| compound | system | theory | remark | result |
|---|---|---|---|---|
| clean Si(001)-2×1 | band of the wag of AsH2 bonded to Si (one mode per cell) at the reacting site after the step AsH3(g) → AsH2* + H* (at the two atoms of one dimer (bare Si and bare Ge)), 2.4 nm² cell | r²SCAN+rVV10 | not checked against measurements; this method's intensities are noisy on Si and Ge, and weak ones by twofold or more; the product may have lower forms | I_IR per cell (E ⊥ surface) 5.7 km/mol |
| bare α-quartz SiO2(0001), closed by siloxane bridges | band of the twist of CH2 bonded to C and N (4 modes per cell) at the reacting site after the step Hf(NEtMe)4 → Hf(NEtMe)3* + NEtMe*, cell area 1.4 nm² | r²SCAN+rVV10 | not checked against measurements; the product may have lower forms | I_IR per cell (E ⊥ surface) 1.8 km/mol |
| bare (0001)-oriented β-Si3N4 surface | band of the twist of CH2 bonded to C and N (mixed with the wag of CH2 bonded to C and N; the higher in wavenumber of 2 such; 3 modes per cell) at the reacting site after the step Hf(NEtMe)4 → Hf(NEtMe)3* + NEtMe*, cell area 1.5 nm² | DFT (PBEsol) | not checked against measurements; the product may have lower forms; rough, from few k-points | per-cell infrared absorption intensity summed over x and y in the surface plane 35 km/mol |
| Ge(100)-(2×1) with 0.5 ML OH and 0.5 ML H (one of each on every dimer, OH all on one side of the row) | band of the symmetric C-H stretch of CH3 bonded to Si (3 modes per cell) at the reacting site after the step O-H* + SiMe3(NMe2) → O-SiMe3* + HNMe2, cell area 1.3 nm² | rev-vdW-DF2 | not checked against measurements; the product may have lower forms | I_IR per cell (E ⊥ surface) 2.3 km/mol |